When a (101)-oriented tetragonal PtIn4 surface [P4/nbm] (6.4 Å film) is calculated with PBEsol (remark: doubtful), the density of states within about 0.2 eV of the Fermi energy is 0.509 states/eV per atom.

We ran TM on a (11-20)-oriented rhombohedral Ga5N2As2Sb surface [R3m] (7.4 Å film) and found that its E_vac − E_CBM is 3.77 eV.

When tetragonal GeC [P4_2/mnm] is calculated with r²SCAN (remark: doubtful), the C11 is 320.7 GPa, the Poisson's ratio (Voigt–Reuss–Hill average) is 0.201 and the v_L (polycrystal) is 7.858 km s⁻¹.

We ran PBEsol on tetragonal Mg2Sc3Hf [P4/mmm] (remark: doubtful) and found that its Poisson's ratio (Voigt–Reuss–Hill average) is 0.246.

When the (110) surface of Nb8Ni [I4/mmm] (6.8 Å film) is calculated with HSE06 (remark: doubtful: it includes the strain energy of another functional's geometry), the E_surf is 2.59 J/m².

We ran WC on Ta8CdRh23 [P4/mmm] and found that its density of states within about 0.4 eV of the Fermi energy is 0.622 states/eV per atom.

We ran r2SCAN+rVV10 on Mg_Pt in rhombohedral PtTe [R-3m] (7.14% Mg) and found that its density of states within about 0.4 eV of the Fermi energy is 0.466 states/eV per atom.

We ran HSE06 on monoclinic Sc2V2As3PO16 [Cm] and found that its calculated band gap is 3.32 eV.

When a (100)-oriented tetragonal Mo8Cr surface [I4/mmm] (9.3 Å film) is calculated with r²SCAN, the work function φ is 4.03 eV.

We ran rVV10 on the (100) surface of UAsS [P4/nmm] (9.5 Å film) (remark: doubtful: the cell isn't fully relaxed) and found that its work function φ is 4.07 eV.

When trigonal In2Ga4P5As [P3m1] is calculated with LDA, the shear modulus (VRH average) is 44.84 GPa, the Young's modulus E in the Hill approximation is 113.1 GPa, the C11 is 144.4 GPa and the C12 is 48.03 GPa.

When tetragonal Ta3Au2 [I4/mmm] is calculated with SevenNet-l3i5 (machine-learned potential), the bulk modulus B_0 is 183 GPa.